Li$_2$O$_4$PTl (I-42m), -1.5% [100] uniaxial strain, lateral dimensions fixed | hybrid DFT (HSE06) | minimum optical phonon frequency ω$_{min}$ at the Γ point (imaginary modes negative): 44.97 cm⁻¹
Bi$_4$Ga$_4$InP (R3m) | PET-OMat-S (machine-learned potential) | cell volume per atom: 32.4 Å³/atom
AlCuIn$_4$Te$_8$ (P-42m) | HSEsol | minimum optical phonon frequency ω$_{min}$ at the Γ point (imaginary modes negative): 37.07 cm⁻¹
AlLa$_3$O (P4/mmm) | DFT (PBEsol) | c$_{33}$: 74.85 GPa | c$_{44}$: 39.14 GPa | Drude plasma energy ħω_p averaged over directions: 4.287 eV | Drude ħω_p (ab-plane component): 4.545 eV | intraband plasma frequency ω$_p$ (E ∥ c): 3.717 eV | direction-averaged resistivity scaling figure of merit (ρ$_{0λ}$): 12.67 10⁻¹⁶ Ω m²
Mo$_2$Si$_6$Ti (C222) | DFT (PBEsol) | density of states within about 0.2 eV of the Fermi energy: 0.388 states/eV per atom
Ag$_2$CdGeS$_4$ (I-4), (001)-plane biaxial strain: +2.25%, cell clamped out of plane | hybrid DFT (HSE06) | calculated bandgap energy: 1.90 eV; vs observed: unstrained Ag2CdGeS4 (orthorhombic): band gap = 2.32 eV
GeSi$_2$ (I4$_1$/amd), (001)-plane biaxial strain: +0.8% | PET-OMat-S (machine-learned potential) | E(ε) − E(0): 1.216 meV atom⁻¹ | ⟨σ$_∥$⟩ (tension positive): 1.132 GPa
BSeCl (Amm2) | HSE06+D3 (remark: without LO-TO splitting) | highest Γ-point phonon frequency: 1014 cm⁻¹
Cs3AgMoWO8 (P3m1) | HSE06+BSE | electron–hole binding energy of the lowest direct excitonic state: 1.981 eV | n(589 nm) with excitonic effects: 1.841
AgGaSn$_2$ (P4/mmm) | PET-OMat-S (machine-learned potential) | c$_{44}$: 12.84 GPa | VRH Poisson's ratio: 0.382 | aggregate compressional wave velocity V$_P$: 3.057 km/s | aggregate shear-wave velocity V$_S$: 1.338 km/s | θ$_D$ from the mean sound velocity: 158.2 K
MgO$_6$Sr$_2$Te (C2/m) | DFT (r2SCAN) | a-axis length: 9.693 Å | cell parameter along the b axis: 5.596 Å | unit cell dimension c: 5.630 Å | crystallographic density D$_x$: 5.646 g/cc | average nearest-neighbour interatomic distance: 2.063 Å | β (conventional cell): 125.4 °
NiO$_6$SeSr (P312), at 6 GPa | DFT (LDA) | calculated lowest direct bandgap: 1.242 eV